DFT results

HOF [P212121], at 2 GPa
functional: MACE-MPA-0+D3(BJ) (machine-learned potential)
remark: doubtful: it relaxed to a cell whose proportions differ from the given one's by over 8%
volume: 9.4 Å³/atom

CaPdBi₂O₆ [R3]
functional: PBEsol
remark: without LO-TO splitting
top optical phonon: 625 cm-1